DFT results

orthorhombic Ca₂CdSbBi (100) surface (#36), 9.3 Å slab
functional: HSE
calculated minimum direct band gap: 0.707 eV

tetragonal Cs₂AgAuCl₆ (100) surface (#139), 7.2 Å slab
functional: HSE
calculated minimum direct band gap: 2.638 eV

monoclinic InSbSTe₂ (#6), 2D slab, thickness 1 layer
functional: MS-PBEl
calculated minimum direct band gap: 0.979 eV

rhombohedral RaWF₆ (112̄0) surface (#166), 11.4 Å slab
functional: HSE
remark: doubtful: the result may owe much to the strain of another method's geometry
calculated minimum direct band gap: 0.569 eV

SrWO4 (Cmc21)
functional: HSE
calculated minimum direct band gap: 3.895 eV

BiAsS3 (Pnma), (001) surface, 19.5 Å film
functional: r²SCAN
calculated minimum direct band gap: 1.147 eV

Ge3Si (I-42d), (110) surface, 7.9 Å film, hydrogen-capped
functional: HSE
calculated minimum direct band gap: 1.804 eV
surface formation energy with respect to the bulk and H₂ molecules: 0.252 J/m2

trigonal MgAuP (112̄0) surface (#156), 10.3 Å slab
functional: HISS+SOC
calculated minimum direct band gap: 0.555 eV